DFT results

rev-vdW-DF2 run on hydroxylated α-cristobalite SiO2(101) (single silanols, 4.9 OH/nm²), band of the O-H stretch of weakly hydrogen-bonded OH bonded to Si (3 modes per cell) at the reacting site after the step O-SiMe3* + Al2Me6 → O-Al2Me5* + SiMe4 (earlier: SiMe3(NMe2) binds at O-H and loses NMe2 as HNMe2), 1.6 nm² cell (remark: the product may have lower forms) finished: mean internuclear distance r of the bonds taking part in the stretch = 0.977 angstrom